DFT results

| formula | space group | system | theory | remark | result |
|---|---|---|---|---|---|
| Fe4RhPt | P2/m | - | r²SCAN | - | volume 13.0 A^3/atom |
| Ge$_2$Se$_8$SiSn | P2, No. 3 | - | LAK | doubtful | harmonic mean of the directional hole effective masses 0.586 m₀ |
| Cu$_5$Ga$_7$Sc | Cm, No. 8 | Al-for-Ga substitution (Al$_\text{Ga}$) (next to 4 Cu, 9 Ga and 1 Sc), 1 out of 14 | PBEsol | - | DOS within ~0.4 eV of E$_F$ 0.266 states/eV per atom |
| Co$_4$Ni$_3$ | Immm, No. 71 | - | PBEsol+SOC | - | DOS within ~0.2 eV of E$_F$ 1.083 states/eV per atom; maximum local spin moment 1.659 Bohr magnetons; maximum absolute site-resolved orbital moment m$_{orb}$ 0.079 Bohr magnetons |